Simulation summary

AlAs₅In₆P₂ (space group R3m, rhombohedral) by r2SCAN+SOC (remark: doubtful: it includes the strain energy of another functional's geometry) → ΔHf -0.42 eV/atom
Cd₂PoS (space group I4̄2d, tetragonal) by MS0 (remark: doubtful: it includes the strain energy of another functional's geometry) → ΔHf -0.41 eV/atom
RhS₈Sb₃ (space group R3̄m, rhombohedral) by r2SCAN+D3(BJ) → ΔHf -0.36 eV/atom
BaPbS₄Sr (space group P2₁/m, monoclinic) by SCAN+rVV10 (remark: doubtful: it includes the strain energy of another functional's geometry) → ΔHf -1.47 eV/atom
MoNb₂Si₂ (space group P4/mbm, tetragonal) by LDA (remark: doubtful: it includes the strain energy of another functional's geometry) → ΔHf -0.59 eV/atom
FrAgSnCl6 (space group P312) by PBEsol → ΔHf -1.14 eV/atom
PdAl4Si (space group I41/amd) by PBEsol → ΔHf -0.33 eV/atom
AlB₂MoNi (space group C2/m, monoclinic) by r2SCAN → ΔHf -0.21 eV/atom
GeIr₂SiTi₂ (space group Pmn2₁, orthorhombic) by BEEF-vdW (remark: doubtful: it includes the strain energy of another functional's geometry) → ΔHf -0.81 eV/atom
AsInMg₂N₄ (space group Pmn2₁, orthorhombic) by vdW-DF-cx → ΔHf -0.58 eV/atom
Ru4NiSi5 (space group C2/m) by PBEsol → ΔHf -0.59 eV/atom
Ta3TiSi4 (space group Cmc21) by r2SCAN → ΔHf -0.54 eV/atom
CrCu₈ (space group I4/mmm, tetragonal) by PET-OMat-S (machine-learned potential) → ΔHf 0.11 eV/atom
As₅Ga₃In₃P (space group P1, triclinic) by SCAN (remark: doubtful: it includes the strain energy of another functional's geometry) → ΔHf -0.34 eV/atom
F₆PdTa (space group C2/m, monoclinic) by vdW-DF3-opt2 (remark: doubtful: it includes the strain energy of another functional's geometry) → ΔHf -2.53 eV/atom
Pb6Te3SeBr4 (space group P1) by rev-vdW-DF2 (remark: doubtful: it includes the strain energy of another functional's geometry) → ΔHf -0.70 eV/atom
HfSe₃Sn (space group P2₁/m, monoclinic), 2D form, 1 layer by LDA (remark: doubtful: it includes the strain energy of another functional's geometry) → ΔHf -0.85 eV/atom
FePd₆Zn₅ (space group C2/m, monoclinic) by optB88-vdW (remark: doubtful: it includes the strain energy of another functional's geometry) → ΔHf -0.48 eV/atom
C₂SSe₅Tl₄ (space group P1, triclinic) by PET-OMat-S (machine-learned potential) (remark: doubtful: it relaxed to a cell whose proportions differ from the given one's by over 8%) → ΔHf 0.02 eV/atom
ScPtNiGa (space group P63mc) by PBEsol → ΔHf -0.83 eV/atom
Ag₄Au (space group R3̄m, rhombohedral) by HSE06 (remark: doubtful: it includes the strain energy of another functional's geometry) → ΔHf -0.01 eV/atom
Ag₄Sc (space group I4/m, tetragonal) by r2SCAN → ΔHf -0.19 eV/atom
TaN (space group I41md) by PBEsol → ΔHf -1.30 eV/atom [observed: TaN (phase not stated): formation enthalpy = -58.2 kcal/mol (298 K)]
Hf3ZrO8 (space group P-42m) by TM (remark: doubtful: it includes the strain energy of another functional's geometry) → ΔHf -3.59 eV/atom